{"compound": "Sc4SbTe3", "space_group": "I4/mmm", "method": "r²SCAN+rVV10", "density [g/cm³]": 5.63, "energy above competing phases [meV/atom]": 51, "cohesive energy [eV/atom]": 4.64, "states at Fermi level [per eV per atom]": 0.57}
{"compound": "HfTaB2", "space_group": "Amm2", "method": "r²SCAN+rVV10", "density [g/cm³]": 13.26, "energy above competing phases [meV/atom]": 10, "cohesive energy [eV/atom]": 7.76, "states at Fermi level [per eV per atom]": 0.30}
{"compound": "Y5Tl2Bi2", "space_group": "Cmce", "method": "r²SCAN+rVV10", "density [g/cm³]": 8.04, "energy above competing phases [meV/atom]": -11, "cohesive energy [eV/atom]": 4.31, "states at Fermi level [per eV per atom]": 0.43}
{"compound": "LiErW2O8", "space_group": "P2/c", "method": "r²SCAN", "density [g/cm³]": 7.74, "energy above competing phases [meV/atom]": -21}